Computed values

crystal, space group, system, functional, remark, result
"*NH3 → *NH2 + *H on C2H5*-precovered Ru(0001), 3.9 C2H5* nm⁻²", -, lateral cell area: 1.02 nm², rev-vdW-DF2, this method missed its lab check on clean surfaces' barriers, "Ea from the adsorbed reactant 1.29 eV; reverse activation barrier from the separately adsorbed products 1.56 eV; saddle-point energy with respect to the gaseous reactant 0.57 eV; ETS(covered) − ETS(clean), both relative to the gas phase 0.54 eV"
aluminum, Fm-3m, substitutional Ga atom, RPBE on r2SCAN geometries, not checked against measurements, E_sol(Ga) vs. bulk Ga 0.15 eV
hexagonal La2O3, P-3m1, "Ge on La's site next to Hf on La's site, charge +2, atom: O with 1 Ge at 1.81 Å, 1 Hf at 2.17 Å and 2 La at 2.56 to 2.57 Å, 1.8 Å from the defect", r²SCAN, -, net Bader charge on O in the ground state -1.38 e; O Bader charge variation ΔQ with respect to the perfect lattice -0.01 e
Si(111)-(2×2) with adatoms and rest atoms and 3.9 HBr nm⁻² adsorbed on the initially clean surface, -, "removal of one surface atom as SiHBr(g), A = 1.53 nm² per surface cell", rev-vdW-DF2//r2SCAN+rVV10, "not checked against measurements; a rebuilt layer, which a real surface needn't reach; an upper bound", "ΔE_removal at the most favorable site found, with any ligands drawn from the surface 4.10 eV"
bixbyite indium(III) oxide, Ia-3, "pair made of a N-on-O substitution and an In monovacancy, charge +1, spin 1/2, on the In site with 6 O at a mean 2.19 Å, about C1 symmetry, nucleus: In with 5 O at 2.08 to 2.22 Å, 3.43 Å from the atom with the most spin", DD-PBE0 on HSE06 geometries, this charge is never the stable one, spin density integrated over the atom's Voronoi cell 0.002 electrons
polar orthorhombic (Pca21) ZrO2 with Pr on 12.5% of the cation sites and compensating vacancies on 3.12% of the O sites, -, "at zero stress, single quasirandom Zr28Pr4O62 supercell without domain walls, tensor axes: 1 long axis, 3 along P (P = 0 in fluorite)", GGA-PBEsol, not checked against measurements; the polar phase is strongly distorted, "d33 0.3 pm/V; d31 1.5 pm/V; d32 -1.9 pm/V; d15 4.5 pm/V; d24 14.3 pm/V; d33,f (clamped film, along c) -0.03 pm/V"
m-zirconium dioxide, -, "pair made of a Nb-on-Zr substitution and a Si-on-Zr substitution, charge 0, spin 1/2, about C1 symmetry, nucleus: Zr with 7 O at 2.03 to 2.31 Å, 3.94 Å from the atom with the most spin", r2SCAN on HSE06 geometries, hardly checked against measurements for such a metal; the isotropic part is numerically unsure by about 3 MHz; the isotropic part lacks core polarization; in a test radical the isotropic part was over 25% off the all-electron value, ⁹¹Zr isotropic hyperfine coupling constant -5.44 MHz
RuTi, Pm-3m, "Fe migration by the vacancy mechanism, on Ti's site, paired with a vacancy of Ti", RPBE on r2SCAN geometries, not checked against measurements; an upper bound; activation energies built on it missed their lab check, "migration energy for three-dimensional diffusion 2.44 eV; highest saddle-point energy for solute jumps, relative to the most stable solute–vacancy pair 2.17 eV"